1. YPd$_{15}$In$_4$ (P4/mmm): DFT (r2SCAN) average QTAIM charge of Y 1.73 e, average QTAIM charge of Pd -0.34 e, average QTAIM charge of In 0.85 e
2. Sc$_9$Ni$_5$Ge$_8$ (Immm): DFT (r2SCAN) average QTAIM charge of Sc 1.48 e, average QTAIM charge of Ni -0.60 e, average QTAIM charge of Ge -1.29 e
3. ZrPSe (Immm): DFT (r2SCAN) average QTAIM charge of Zr 1.86 e, average QTAIM charge of P -0.90 e, average QTAIM charge of Se -0.96 e
4. HfNiAl$_3$ (Pnma): DFT (r2SCAN) average QTAIM charge of Hf 1.19 e, average QTAIM charge of Ni -4.03 e, average QTAIM charge of Al 0.95 e
5. NbVRh6 (P4/mmm): DFT (r2SCAN) average QTAIM charge of Nb 1.50 e, average QTAIM charge of V 1.29 e, average QTAIM charge of Rh -0.47 e
6. AuInI4 (I-4): r²SCAN+rVV10 average QTAIM charge of Au 0.01 e, average QTAIM charge of In 1.13 e, average QTAIM charge of I -0.29 e
7. Sm2Cu(SO4)2(TeO3)2 (P-1): r²SCAN+U average QTAIM charge of Sm 2.33 e, average QTAIM charge of Cu 1.27 e, average QTAIM charge of Te 2.43 e, average QTAIM charge of S 4.08 e, average QTAIM charge of O -1.35 e
8. C$_{11}$H$_{10}$Cl$_2$N$_2$ (Cc): r²SCAN+rVV10 average QTAIM charge of C 0.19 e, average QTAIM charge of H 0.11 e, average QTAIM charge of N -1.31 e, average QTAIM charge of Cl -0.29 e
9. NaLuO$_2$ (R$\bar{3}$m): DFT (r2SCAN) average QTAIM charge of Na 0.86 e, average QTAIM charge of Lu 2.12 e, average QTAIM charge of O -1.49 e
10. NaSr2AcS4 (P2/m): r²SCAN+rVV10 average QTAIM charge of Na 0.87 e, average QTAIM charge of Sr 1.52 e, average QTAIM charge of Ac 2.05 e, average QTAIM charge of S -1.49 e
11. CuPtS$_4$ (C2/c): r²SCAN+rVV10 average QTAIM charge of Cu 0.65 e, average QTAIM charge of Pt 0.31 e, average QTAIM charge of S -0.24 e
12. Cs$_5$As$_2$Br$_2$ (Cmce): r²SCAN+rVV10 average QTAIM charge of Cs 0.75 e, average QTAIM charge of As -1.03 e, average QTAIM charge of Br -0.83 e